Simulation summary

Within PBE+D4, InGaAs₂ in P3m1, trigonal (remark: doubtful: it includes the strain energy of another functional's geometry) is found to have an E_mix (ref. InAs and GaAs, both P63mc) of 32.83 meV/atom.
Within PBEsol, InGa₃As₄ in P3m1, trigonal (remark: doubtful: the cell and its end members may not have kept one structure) is found to have an E_mix (ref. InAs and GaAs, both P63mc) of 22.73 meV/atom.